Compound; Symmetry; System; Method; Result
Mg2O4Pt; Imma; temperature: 300; r2SCAN; "κL along the highest-κ direction at 300 K (r2SCAN, BTE) 68.04 W/m-K; smallest principal value of the lattice thermal conductivity tensor at 300 K calculated with the r²SCAN functional 30.87 W/m-K; lattice thermal conductivity anisotropy κ_max/κ_min at 300 K (r2SCAN) 2.2; κL (avg., isotopically pure, 300 K, r2SCAN-BTE) 44.25 W/m-K; mean phonon Γ/ω (r2SCAN, 300 K) 0.6 %; off-diagonal fraction κOD/κL at 300 K (BTE, r2SCAN) 1 %"
CdAl2Te4; I-42m; -; r2SCAN+rVV10; magnetic moment 0.00 μB per atom
Li2AlO2F; P-3m1; gap: G0W0; the Bethe-Salpeter equation (on r2SCAN's bands, from G0W0's gap); calculated first bright exciton energy (based on the G0W0 gap) 9.59 eV
CaGeHNi; P4/nmm; -; r2SCAN; "phonon-limited resistivity at 300 K along the most conductive direction (r2SCAN) 18.53 uOhm cm; ratio of the largest to the smallest principal resistivity calculated with r2SCAN 9.41; Ziman resistivity ρe-ph at T = 77 K (r²SCAN) 4.94 uOhm cm; phonon-limited temperature coefficient of resistivity α (300 K) 0.359 % per K; Drude mean free time of electrons at 300 K from the r2SCAN functional 9.8 fs; r2SCAN plasma frequency 4.34 eV"